Computed values

| crystal | space group | case | functional | remark | result |
|---|---|---|---|---|---|
| Li2Pd2In | R-3m | (0001) surface | RPBE | relaxed again to a volume 8% larger than its try's | adsorption energy of O by RPBE -0.03 eV; adsorption energy of CO by RPBE -0.97 eV; adsorption energy of O less that of CO by RPBE 0.93 eV |
| Be4PoTe3 | I-42m | - | r²SCAN+rVV10 | - | density 5.67 g/cm³; energy above competing phases 3 meV/atom; cohesive energy 3.56 eV/atom |
| AlSbO4 | Pna21 | (121) face | r²SCAN+rVV10 | may be polar | surface energy 1.98 J/m2 |
| Ir4Si3Te | P21/c | - | r²SCAN | - | formation energy -0.55 eV/atom |